Computed values

1. α-cristobalite SiO2(101) with 4.9 single silanols per nm², band of the O-H stretch of OH bonded to Si (one mode per cell) at the reacting site before the step B-O-H* + HfCl4 → B-O-HfCl3* + HCl (earlier: BCl3 binds at O-H and loses Cl as HCl, then H2O replaces the grafted group's Cl with OH, releasing HCl (twice)), 1.6 nm² cell: r2SCAN+rVV10 (remark: not checked against measurements) infrared intensity (per cell, field normal to the surface) 17 km/mol